monoclinic Y6InAs2Te3 in #12
functional: r2SCAN+rVV10
ε_1 at 633 nm: 3.7
imaginary dielectric function ε_2(633 nm): 6.7

monoclinic LiGaSi2O6 in #15
functional: r²SCAN
pressure derivative of the band gap: 63.6 meV/GPa
calculated hydrostatic deformation potential of the gap (dE_g/dlnV): -7.96 eV
calculated volume deformation potential of the minimum direct band gap: -8.07 eV
bulk modulus of elasticity: 125 GPa